Calculated properties

At the harmonic transition-state theory on optB88-vdW//rev-vdW-DF2 level, breakdown of CH3C already adsorbed on rhodium (211) into CH3* and adsorbed C (remark: the same calculation in rev-vdW-DF2 missed its lab check on barriers) shows a log10 kf(200 °C) in s⁻¹ of -0.7, a log10 kf(300 °C) in s⁻¹ of 1.7, a log10 kf(400 °C) in s⁻¹ of 3.4 and a log10(k_rev/s⁻¹) at 300 °C, per site at unit coverages of 2.3.
At the harmonic transition-state theory on rev-vdW-DF2 level, the reaction MoCl5* → MoCl4* + Cl* on Si-terminated tetragonal MoSi2(112) precovered with 19.4 Mo per nm² (1.24 nm² cell) (remark: this method missed its lab check on clean surfaces' barriers; the surface itself rearranges; the layer rearranges into a lower form than its reference; an adsorbed state may be short-lived; it may split as it lands; the saddle has no imaginary mode on a rigid slab; may be too fast, as any rise to the separated fragments isn't counted; further bonds break past the saddle) shows a log10 kf(200 °C) in s⁻¹ of 10.8, a log10 kf(300 °C) in s⁻¹ of 11.2 and a log10 kf(400 °C) in s⁻¹ of 11.4.
At the harmonic transition-state theory on r2SCAN+rVV10//rev-vdW-DF2 level, the elementary step CHCHO* + * → HCO* + CH* on Mo(111) (remark: the same calculation in rev-vdW-DF2 missed its lab check on barriers) shows a log10 kf(200 °C) in s⁻¹ of 6.1, a log10 kf(300 °C) in s⁻¹ of 7.2, a log10 kf(400 °C) in s⁻¹ of 8.0 and a log10(k_rev/s⁻¹) at 300 °C, per site at unit coverages of 8.8.
At the harmonic transition-state theory on r2SCAN+rVV10//rev-vdW-DF2 level, breakdown of Al(CH3)2Cl already adsorbed on Al/Rh-terminated RhAl(110) into Al(CH3)Cl* and CH3* (remark: the same calculation in rev-vdW-DF2 missed its lab check on barriers) shows a log10 kf(200 °C) in s⁻¹ of 12.6, a log10 kf(300 °C) in s⁻¹ of 12.6, a log10 kf(400 °C) in s⁻¹ of 12.6, a log10(k_rev/s⁻¹) at 300 °C, per site at unit coverages of 10.3 and a log10 of the probability of reaction per surface impingement from the gas at 300 °C of 0.0.
According to harmonic transition-state theory on rev-vdW-DF2, H2* ⟶ 2 H* on NiSi2(111) with Si termination (remark: this method missed its lab check on barriers) has a log10 kf(200 °C) in s⁻¹ of 1.8, a log10 kf(300 °C) in s⁻¹ of 3.0, a log10 kf(400 °C) in s⁻¹ of 3.9, a log10(k_rev/s⁻¹) at 300 °C, per site at unit coverages of 2.3 and a log10 of the probability of reaction per surface impingement from the gas at 300 °C of -8.2.
At the harmonic transition-state theory on optB88-vdW//rev-vdW-DF2 level, breakdown of CCN already adsorbed on iridium (111) into CN* and adsorbed C (remark: the same calculation in rev-vdW-DF2 missed its lab check on barriers) shows a log10 kf(200 °C) in s⁻¹ of -0.3, a log10 kf(300 °C) in s⁻¹ of 2.0, a log10 kf(400 °C) in s⁻¹ of 3.6 and a log10(k_rev/s⁻¹) at 300 °C, per site at unit coverages of 4.1.
At the harmonic transition-state theory on optB88-vdW//rev-vdW-DF2 level, the loss of one H atom from adsorbed CCHCH(O)CH2CC to the W(110) surface, leaving CCCH2CH(O)CC* and H* (remark: the same calculation in rev-vdW-DF2 missed its lab check on barriers) shows a log10 kf(200 °C) in s⁻¹ of 4.9, a log10 kf(300 °C) in s⁻¹ of 6.4, a log10 kf(400 °C) in s⁻¹ of 7.5 and a log10(k_rev/s⁻¹) at 300 °C, per site at unit coverages of 4.5.
According to harmonic transition-state theory on optB88-vdW//rev-vdW-DF2, the reaction CHCHC* → CHC* + CH* on N/Ti-terminated TiN(100) (remark: the same calculation in rev-vdW-DF2 missed its lab check on barriers) has a log10 kf(200 °C) in s⁻¹ of -5.9, a log10 kf(300 °C) in s⁻¹ of -2.6, a log10 kf(400 °C) in s⁻¹ of -0.3 and a log10(k_rev/s⁻¹) at 300 °C, per site at unit coverages of 5.6.
At the harmonic transition-state theory on optB88-vdW//rev-vdW-DF2 level, the reaction Ru(acac)2(CO)2* + H* → Ru(acac)(CO)2* + Hacac* on Ru(0001) (Hacac: acetylacetone (enol), acac: acetylacetonate) (remark: the same calculation in rev-vdW-DF2 missed its lab check on barriers; a lower path, on which other bonds change too, may exist; only an estimate, as no saddle converged) shows a log10(kf/s⁻¹) at 200 °C, per site at unit coverages of 2.5, a log10(kf/s⁻¹) at 300 °C, per site at unit coverages of 4.6, a log10(kf/s⁻¹) at 400 °C, per site at unit coverages of 6.1 and a log10(k_rev/s⁻¹) at 300 °C, per site at unit coverages of -2.0.
At the harmonic transition-state theory on rev-vdW-DF2 level, the surface reaction SiI3* → SiI2* + I* on the Si-terminated IrSi(011) surface (axes b < a < c) (remark: this method missed its lab check on barriers; the saddle has no imaginary mode on a rigid slab) shows a log10 kf(200 °C) in s⁻¹ of 12.3, a log10 kf(300 °C) in s⁻¹ of 12.3, a log10 kf(400 °C) in s⁻¹ of 12.3 and a log10(k_rev/s⁻¹) at 300 °C, per site at unit coverages of 6.1.
According to harmonic transition-state theory on r2SCAN+rVV10//rev-vdW-DF2, the reaction ring-C6* → chain-C6* on Co/Si-terminated CoSi(100) (chain-C6: a chain of bare carbon atoms, ring-C6: a ring of bare carbon atoms) (remark: the same calculation in rev-vdW-DF2 missed its lab check on barriers; the surface itself rearranges; the barrier may be too low, as DFT didn't follow the whole path; the slab's lower magnetic state isn't used) has a log10 kf(200 °C) in s⁻¹ of 7.5, a log10 kf(300 °C) in s⁻¹ of 8.6, a log10 kf(400 °C) in s⁻¹ of 9.3 and a 300 °C reverse rate constant, log10(k/s⁻¹) of -2.2.
At the harmonic transition-state theory on optB88-vdW//rev-vdW-DF2 level, the reaction SiBrI* → SiI* + Br* on Si-terminated C54-TiSi2(111) (remark: the same calculation in rev-vdW-DF2 missed its lab check on barriers; the saddle has no imaginary mode on a rigid slab) shows a log10 kf(200 °C) in s⁻¹ of 7.5, a log10 kf(300 °C) in s⁻¹ of 8.4, a log10 kf(400 °C) in s⁻¹ of 9.0 and a log10(k_rev/s⁻¹) at 300 °C, per site at unit coverages of 9.0.